We ran PBEsol on rescaled r²SCAN geometries on the bound Ar–vacancy pair, with the vacancy on the Si site, in RuSi in No. 221 (remark: not checked against measurements; the small cell strains the interstitial, raising its energy) and found that its log10 of the vacancies per host atom needed to trap half of the Ar (100 °C) is -90.3, its log10 of the vacancies per host atom needed to trap half of the Ar (400 °C) is -49.6 and its log10 of the vacancies per host atom needed to trap half of the Ar (800 °C) is -30.7. We ran DFT (r2SCAN) on the bound Ar–vacancy pair, with the vacancy on the C site, in AlTi2C in No. 194 (remark: not checked against measurements) and found that its log10 of the vacancies per host atom needed to trap half of the Ar (100 °C) is -5.5, its log10 of the vacancies per host atom needed to trap half of the Ar (400 °C) is -3.2 and its log10 of the vacancies per host atom needed to trap half of the Ar (800 °C) is -2.1. We ran r²SCAN+rVV10 on rescaled r²SCAN geometries on the bound Ar–vacancy pair, with the vacancy on the Ir site, in AlIr in No. 221 (remark: not checked against measurements; the real crystal is probably full of vacancies, unlike this ideal one; the small cell strains the interstitial, raising its energy) and found that its log10 of the vacancies per host atom needed to trap half of the Ar (100 °C) is -95.3, its log10 of the vacancies per host atom needed to trap half of the Ar (400 °C) is -52.8 and its log10 of the vacancies per host atom needed to trap half of the Ar (800 °C) is -33.0. We ran r²SCAN+rVV10 on rescaled r²SCAN geometries on the bound Ar–vacancy pair, with the vacancy on the Ti site, in AlTiN2 in No. 141 (remark: not checked against measurements; the small cell strains the interstitial, raising its energy; the lone vacancy reconstructs, with one Al atom moved from its own site to a site of Ti) and found that its log10 of the vacancies per host atom needed to trap half of the Ar (100 °C) is -75.2, its log10 of the vacancies per host atom needed to trap half of the Ar (400 °C) is -41.6 and its log10 of the vacancies per host atom needed to trap half of the Ar (800 °C) is -26.1. We ran PBEsol on rescaled r²SCAN geometries on the bound Ar–vacancy pair, with the vacancy on the Al site, in AlMo3 in No. 223 (remark: not checked against measurements) and found that its log10 of the vacancies per host atom needed to trap half of the Ar (100 °C) is -84.1, its log10 of the vacancies per host atom needed to trap half of the Ar (400 °C) is -47.3 and its log10 of the vacancies per host atom needed to trap half of the Ar (800 °C) is -30.2.